DFT results

Task: estimate the DFT-HSE06 result for BaS8 [#13].
Answer: calculated smallest direct band-gap energy Eg,dir 3.03 eV and bandgap calculated with spin–orbit coupling (SOC) 2.90 eV

Q: What does DFT-r2SCAN give for ZrGe2O6 [#162] (temperature: 300)?
A: The κL along the highest-κ direction at 300 K (r2SCAN, BTE) is 17.79 W/m-K, the isotopically pure average lattice thermal conductivity at 300 K (r2SCAN, BTE) is 17.61 W/m-K, the four-phonon scattering rate of heat-carrying phonons normalized to their total rate at 300 K (Boltzmann equation, r2SCAN functional) is 2.2 %, the phonon mean free path at 50% cumulative lattice thermal conductivity at 300 K (BTE, r2SCAN) is 54.2 nm, the lattice contribution to the thermal conductivity along a at 300 K (Boltzmann transport, r2SCAN functional) is 17.79 W/m-K and the b-axis lattice thermal conductivity at 300 K from the Boltzmann transport equation with r2SCAN is 17.79 W/m-K.

Q: What does DFT-r2SCAN give for Na4Li2GeSbS2 [I4/mmm]?
A: The total magnetic moment per atom is 0.00 μ_B/atom.

Q: What does DFT-r2SCAN give for HfCu4Si2 [#136]?
A: The bulk modulus K is 162 GPa.